Simulation summary

rhombohedral manganese iron niobium oxide (MnFeNbO6) (R3, #146) by r²SCANh -> calculated least direct gap 3.08 eV, density 4.94 g/cm³
Cr2TiNbO8 (Imm2) by the learned potential PET-OMATPES, at its own relaxed structure and not DFT's -> volume in a learned potential, at its own relaxed structure 10.45 Å³ per atom, formation energy in a learned potential, at its own relaxed structures -2.667 eV per atom, energy above rivals in a learned potential, at its own relaxed structures 29 meV per atom